DFT results

thermal ABC-type ALD of MoSi2 (A = MoO2Br2, B = SiHCl3, C = H2) on Si-terminated tetragonal MoSi2(112), doses: 10 Pa for 2 s then 100 Pa for 10 s then 100 Pa for 10 s, with 5 s purges / a mean-field microkinetic model on r2SCAN+rVV10//rev-vdW-DF2 (worse than guessing on published processes) (remark: this model missed its lab check; some by-products' volatility is assumed; saturation is unsure, as dense layers rebuild the surface; no growth of MoSi2, with solid SiO2 favoured; that may be false, as this functional puts deposition too far uphill; not yet steady) / net Mo GPC at 400 °C: 0.0098 atoms/nm² / net Si GPC at 400 °C: 0.020 atoms/nm²